Calculated properties

rock-salt hafnium nitride(110) surface, 8.0 Å slab by PBE → surface energy 2.7 J/m²
WMoTe4 in P-6m2, neutral H interstitial, 24-atom cell, from the pure elements by r2SCAN+rVV10 (remark: doubtful: it includes the strain energy of another functional's geometry) → formation energy 0.7 eV
rhombohedral indium gallium aluminum arsenide InGa$_{2}$Al$_{2}$As$_{5}$ in R3m by LDA (remark: doubtful: the gap is so narrow that the bands may be inverted) → hole mass (harmonic mean over directions) 0.095 m_e
monoclinic lutetium tantalate (LuTaO$_{4}$) in Pc, (010)-oriented surface, 15.1 Å slab by LDA → ionization potential 7.6 eV